Computed values

previously adsorbate-free (101̄0) face of AlN loaded with 3.2 HBr per square nanometer, 0.93 nm² surface cell; rev-vdW-DF2//r2SCAN+rVV10; vacuum level shift relative to the unmodified surface, referenced to the electrostatic potential deep in the slab 0.98 eV
rearranged form of bare monoclinic HfO2(001), after replacing 2.8 O per nm² by S, 1.05 nm² surface cell; rev-vdW-DF2//r2SCAN+rVV10; vacuum level shift relative to the unmodified surface, referenced to the electrostatic potential deep in the slab 0.47 eV
Si₀.₅Ge₀.₅(100)-(2×1), with one H on each dimer atom, after replacing 3.3 H per nm² by I, 1.23 nm² surface cell; HSE06//r2SCAN+rVV10 (remark: one random arrangement of the alloy; r2SCAN+rVV10 missed its lab check on level shifts); vacuum level shift relative to the unmodified surface, referenced to the electrostatic potential deep in the slab 0.84 eV
Si(100)-(2×1):H (one H on each dimer atom) after adsorbing 2.5 HCl per nm², 1.18 nm² surface cell; rev-vdW-DF2//r2SCAN+rVV10 (remark: a rebuilt layer, which a real surface needn't reach; r2SCAN+rVV10 missed its lab check on level shifts); vacuum level shift relative to the unmodified surface, referenced to the electrostatic potential deep in the slab 0.36 eV
initially bare β-Si3N4(10-10), after replacing 2.3 N per nm² by 3 Cl each, 1.32 nm² cell; HSE06//r2SCAN+rVV10 (remark: a rebuilt layer, which a real surface needn't reach); vacuum level shift relative to the unmodified surface, referenced to the electrostatic potential deep in the slab 0.15 eV
rearranged, initially bare β-Ga₂O₃(010) with 5.1 O/nm² each replaced by 2 Br, 1.37 nm² surface cell; HSE06//r2SCAN+rVV10 (remark: a rebuilt layer, which a real surface needn't reach); vacuum level shift relative to the unmodified surface, referenced to the electrostatic potential deep in the slab 0.08 eV
a rearranged form of amorphous Al2O3 with OH, after adsorbing 7.2 HF per nm², 1.11 nm² cell; HSE06//r2SCAN+rVV10 (remark: a rebuilt layer, which a real surface needn't reach; one patch of a glass that a learned potential made); vacuum level shift relative to the unmodified surface, referenced to the electrostatic potential deep in the slab 1.67 eV
hydroxylated anatase TiO₂(001) at 4.7 terminal OH per 100 Å² after adsorbing 3.1 HF per 100 Å², 1.28 nm² surface cell; RPBE//r2SCAN+rVV10; vacuum level shift relative to the unmodified surface, referenced to the electrostatic potential deep in the slab -0.12 eV
a rearranged form of fluorinated wurtzite ZnO(10-10), with F, after adsorbing 0.7 HF per nm², 1.34 nm² cell; r2SCAN+rVV10 (remark: a rebuilt layer, which a real surface needn't reach); vacuum level shift relative to the unmodified surface, referenced to the electrostatic potential deep in the slab -0.34 eV
rearranged configuration of F-bearing a-SiO₂ after F-for-O substitution (2.1 O nm⁻², 2 F per O), 1.45 nm² surface cell; RPBE//r2SCAN+rVV10 (remark: one patch of a glass that a learned potential made); vacuum level shift relative to the unmodified surface, referenced to the electrostatic potential deep in the slab 0.05 eV